First-principles data

amorphous Ga-Zn-O with Ga:Zn = 1:5, Zn atom (bonded to 4 O; 3.54 Å from the defect) at interstitial H (charge -1; as H on metal; nearest metals Zn at 1.6 Å, Zn at 1.8 Å, Zn at 3.1 Å, Zn at 3.2 Å and Ga at 3.3 Å)
functional: r2SCAN
remark: not checked against measurements; a learned potential made the glass; usually not the lowest form at this charge; without the cell's charged background, about 0.2 eV higher per unit of positive charge; with the core hole its sign may differ
initial-state Zn 1s binding-energy shift (relative to its element's mean in the defect-free film): -0.29 eV
initial-state Zn 1s binding-energy shift (relative to the same atom without the defect): 0.01 eV

hydrogenated amorphous silicon carbide (SiC:H) with 42% H (modelled as Si40C44H60), reaction Si-Si + H2S → Si-SH + H-Si of one molecule with one Si-Si bond, at one 2.31 Å bond picked as typical, with the attacked Si bonded to 1 H, 2 C and 1 Si, and the leaving Si to 2 C and 2 Si at angles of 103°, 113° and 114° to the bond
functional: r²SCAN+rVV10
remark: the glass is a bond-switching model; other bonds change too
zero-point correction to the transition-state energy (relative to the free gas and the empty glass): 0.00 eV

antiferrodistortive TiSrO₃, substitutional Mo impurity at the Ti site, M_tot = 0 μ_B at q = +2, M_tot = 1 μ_B at q = +1
functional: HSE06
remark: the carrier changes its orbital on the way; depends on the cell's size; may include a distortion of the host itself; such barriers missed their lab check, and real ones can be far lower
Marcus capture barrier (electron capture at charge +2): 0.00 eV
classical capture barrier from the configuration-coordinate curves (hole capture at charge +1): 0.66 eV
Marcus capture barrier (hole capture at charge +1): 0.64 eV

corundum (Al₂O₃), defect pair of a substitutional Ge impurity at the Al site and a vacancy on the O sublattice, M_tot = 0 μ_B at q = -1, M_tot = 1 μ_B at q = -2
functional: HISS
remark: the carrier changes its orbital on the way; one vibration describes it poorly; such barriers missed their lab check, and real ones can be far lower
classical capture barrier from the configuration-coordinate curves (electron capture at charge -1): 0.00 eV
Marcus capture barrier (electron capture at charge -1): 0.02 eV

hydroxylated monoclinic HfO2(001), with 7.6 bridging OH per nm², band of the O-H stretch of OH bonded to two Hf (the lower in wavenumber of 2 such; one mode per cell) at the reacting site after the step O-H* + O-MoO2Cl* → (O)2MoO2* + HCl (earlier: MoO2Cl2 binds at O-H and loses Cl as HCl), 1.1 nm² cell
functional: PBEsol
remark: not checked against measurements; the product may have lower forms
infrared intensity (per cell, field normal to the surface): 7.6 km/mol

amorphous Ga-Zn-O with Ga:Zn = 1:1, O atom (bonded to 2 Ga and 1 Zn at 1.84 to 2.01 Å) (the lower in coupling of 2 such), quenched structure 8, no defects
functional: HSE06 on r²SCAN geometries
remark: such values missed their lab check; a learned potential made the glass; the sign means little, as η is near 1
quadrupole coupling C_Q of ¹⁷O: -5.38 MHz

amorphous indium gallium zinc oxide with an atomic ratio of In:Ga:Zn = 1:2:1, Ga atom (neighbours O at 1.85, 1.88 and 1.93 Å; nearest metal Ga at 3.09 Å; 1.75 Å from the defect) with the most spin in its sphere at an O vacancy holding one H (charge 0; as H on metal; the missing O was bonded to 1 In, 2 Ga and 1 Zn; nearest metals Ga at 1.8 Å, In at 1.9 Å, Zn at 2.6 Å, Ga at 2.6 Å and In at 3.6 Å)
functional: LAK on r²SCAN geometries
remark: not checked against measurements; a learned potential made the glass; the isotropic part lacks core polarization; this form is never the stable one in HSE06
isotropic ⁶⁹Ga hyperfine coupling: 1746 MHz
principal ⁶⁹Ga hyperfine value (smallest in size): 1682 MHz
principal ⁶⁹Ga hyperfine value (middle in size): 1686 MHz
principal ⁶⁹Ga hyperfine value (largest in size): 1869 MHz

added Rh atom in a-SiCN:H (H content 21 at.%), q = +1 e, Fermi level in mid-gap, arithmetic mean over the global-minimum sites of the cells
functional: HSE06 on r²SCAN geometries
remark: not checked against measurements; the glass is a bond-switching model; the guest binds to a flaw of the glass in some cells; the glass settled further in some cells
solution energy (against a free Rh atom): -4.31 eV

gaseous IrF(NH2), name: amidofluoroiridium
functional: G0W0@ωB97X-D3(BJ)//ωB97X-D3(BJ)
remark: not checked against measurements; a ground state's spin is unsure
binding energy of occupied level 1 (counted from the highest, with levels of like energy grouped): 8.8 eV
binding energy of occupied level 2 (counted from the highest, with levels of like energy grouped): 9.3 eV
binding energy of occupied level 3 (counted from the highest, with levels of like energy grouped): 9.3 eV
binding energy of occupied level 4 (counted from the highest, with levels of like energy grouped): 9.8 eV
binding energy of occupied level 5 (counted from the highest, with levels of like energy grouped): 10.3 eV
binding energy of occupied level 6 (counted from the highest, with levels of like energy grouped): 12.2 eV

Co(CO)₃(NO)* → Co(CO)₂(NO)* + CO* on Co/Si-terminated CoSi₂(110)
functional: harmonic transition-state theory on rev-vdW-DF2
remark: this method missed its lab check on barriers; a bond is so stretched that an adsorbate may be little more than its pieces; a ligand is bound by another atom than usual; the barrier may be far too high, as the path may not begin at the reactant's lowest pose; it probably has a faster way to split; the saddle is mainly another motion than the bond's breaking
log10 of the forward rate constant in s⁻¹ (200 °C): 7.1
log10 of the forward rate constant in s⁻¹ (300 °C): 8.2
log10 of the forward rate constant in s⁻¹ (400 °C): 8.9

amorphous In-Ga-Zn oxide (In:Ga:Zn = 1:4:1), O atom (bonded to 2 In, 1 Ga and 1 Zn; 3.75 Å from the defect) at interstitial H (charge -1; as H on metal; nearest metals Ga at 1.6 Å, Zn at 1.8 Å, Ga at 2.8 Å, Ga at 2.9 Å and In at 3.1 Å)
functional: r2SCAN
remark: such values missed their lab check; a learned potential made the glass; usually not the lowest form at this charge; includes a lasting rearrangement of the glass
quadrupole coupling C_Q of ¹⁷O: -2.56 MHz
field-gradient asymmetry η: 0.82

reaction Al(CH3)2Cl* → Al(CH3)2* + Cl* on Al-terminated RuAl(100) precovered with 1.9 chd per nm², 1.61 nm² cell, chd: 1,3-cyclohexadiene
functional: rev-vdW-DF2
remark: this method missed its lab check on clean surfaces' barriers; the clean surface's cell may differ in width
energy of the transition state less that on the clean surface, both relative to the gas: -0.03 eV

reaction Rh(C2H4)2(acac)* + O* → Rh(C2H4)2* + CH3C(O)2CHC(CH3)O* on Rh(100), acac: acetylacetonate
functional: RPBE//rev-vdW-DF2
remark: only an estimate, as no saddle converged
activation barrier from the separately adsorbed reactants: 1.48 eV

interstitial B at the Σ9 (221)[1-10] symmetric tilt grain boundary in CsCl-type NiAl, 56-site bicrystal (narrowest width 4.0 Å, GBs 14 Å apart) with one B per 0.25 nm² of GB, stretched normal to the GB plane at 0 K with the lateral cell vectors frozen
functional: RPBE
remark: not checked against measurements; a lower structure of the boundary may exist
last normal stress before it first gives way: 14.8 GPa

Ge interstitial in a-Ta₅₀C₂₅N₂₅, atom relaxed after insertion at the largest voids, unweighted mean over sites
functional: r2SCAN
remark: this method missed its lab check; a learned potential made the glass; some hops end in hardly any well; the glass settled further at some sites; single hops understate the barrier to diffusion
barrier of the easiest single hop: 2.19 eV
solution energy at the easiest hop's saddle (against bulk Ge): 3.25 eV

N on O's site near the interface of SiO2 on the polar faces of GaN, 6.0 Å into the amorphous SiO2 from interface 2, the N face, (000-1), of GaN against SiO2, at a site bonded to 2 Si
functional: HISS
remark: one site in one model; shallow levels aren't counted; includes a wider rearrangement of the stack; a more oxidized form may be more stable
stable charge with the Fermi level at the VBM of GaN: 3 e
stable charge with the Fermi level at the CBM of GaN: -1 e